Compound; Space group; System; Method; Remark; Result
BaAl2O4; P6322; Pb substituting for Al, 25% Pb; DD-r2SCANH; -; "calculated occupied-unoccupied gap 2.722 eV; total magnetization of the cell 1 Bohr magnetons; maximum local spin moment 0.228 Bohr magnetons"
Rb2NaMnO4; #11; substitutional Tc on the Mn site (Tc_Mn), substitution level 1/4; DD-RSH-CAM; -; "calculated occupied-unoccupied gap 4.169 eV; maximum local spin moment 2.327 Bohr magnetons"
Hf4SnS3Se7; #156; substitutional P on the Se site (P_Se) (site 1 of 7), doped with 14.3% phosphorus; LDA; -; calculated occupied-unoccupied gap 0.000 eV
Hf3TiO8; #6; substitutional P on the O site (P_O) (site 4 of 8), substitution level 1/32; evGW@r2SCAN; -; calculated occupied-unoccupied gap 1.599 eV
WMo2S5Te; #156; -; LDA; -; calculated occupied-unoccupied gap 0.024 eV
Cd7ZnS5Se3; P3m1; I substituting for Se (site 1 of 3), 1 in 9; HSE06; -; calculated occupied-unoccupied gap 0.000 eV
SiSb4Te7; #164; substitutional Bi on the Si site (Bi_Si), substitution level 1/4; LDA; -; calculated occupied-unoccupied gap 0.000 eV
InGa6As3Sb4; #44; neutral vacant Ga site (Va_Ga) (site 4 of 6), calculated in a cell of 28 atoms; PBEsol; -; calculated occupied-unoccupied gap 0.000 eV
In3As2Sb; #186; neutral vacant As site (Va_As) (site 1 of 2), calculated in a cell of 36 atoms; BEEF-vdW; -; calculated occupied-unoccupied gap 0.000 eV
Al2SSe2; I41md; As substituting for S, 1 in 6; PBEsol; -; calculated occupied-unoccupied gap 0.517 eV
Sr3Cu2Zn2Sb4; #164; substitutional Au on the Cu site (Au_Cu), substitution level 1/8; LDA; -; calculated occupied-unoccupied gap 0.000 eV
Ba2LaTaO6; #148; substitutional Eu on the La site (Eu_La), substitution level 1/4; HSE06; -; "calculated occupied-unoccupied gap 3.647 eV; total magnetization of the cell 6 Bohr magnetons; maximum local spin moment 5.879 Bohr magnetons"
Ga7AlP2Sb6; #8; substitutional Ge on the Ga site (Ge_Ga) (site 4 of 7), substitution level 1/21; HSE06; doubtful: a hybrid seldom loses a moment, so this one has probably kept a false state from its start; "calculated occupied-unoccupied gap 0.000 eV; total magnetization of the cell 0.000 Bohr magnetons; maximum local spin moment 0.000 Bohr magnetons"
Cd2Hg2ZnS5; #119; substitutional As on the S site (As_S) (next to 2 Hg and 2 Zn), doped with 20% arsenic; PBEsol0; -; calculated occupied-unoccupied gap 0.000 eV
tetragonal Ru2Ge3; -; substitutional Mg on the Ru site (Mg_Ru) (site 1 of 3), substitution level 1/16; DSH; -; calculated occupied-unoccupied gap 0.075 eV
Si3Ge2Sn; #1; -; r2SCAN; -; calculated occupied-unoccupied gap 0.155 eV
ZrAuGa; #62; substitutional Si on the Ga site (Si_Ga), substitution level 1/8; BEEF-vdW; -; calculated occupied-unoccupied gap 0.000 eV
In2SbBi; #122; neutral vacant In site (Va_In), calculated in a cell of 32 atoms; HSE06; -; calculated occupied-unoccupied gap 0.000 eV
chalcopyrite AgAlS2; I-42d; Mo substituting for Al, 1 in 10; PBEsol; -; calculated occupied-unoccupied gap 0.247 eV
chalcopyrite ZnGeSb2; -; neutral vacant Sb site (Va_Sb), calculated in a cell of 32 atoms; LDA; -; calculated occupied-unoccupied gap 0.000 eV
Zn5SSe3Te; #160; substitutional As on the S site (As_S), substitution level 1/4; DSH; -; calculated occupied-unoccupied gap 0.000 eV
Sn6GeSi9; #8; substitutional P on the Si site (P_Si) (site 8 of 9), substitution level 1/27; PBEsol; -; calculated occupied-unoccupied gap 0.000 eV
epsilon-InSe; P-6m2; -; LDA; -; calculated occupied-unoccupied gap 0.185 eV
BaAl2S4; #125; neutral interstitial Al (Al_i), calculated in a cell of 28 atoms; PBE0-1/3; -; "calculated occupied-unoccupied gap 2.290 eV; total magnetization of the cell 1 Bohr magnetons; maximum local spin moment 0.431 Bohr magnetons"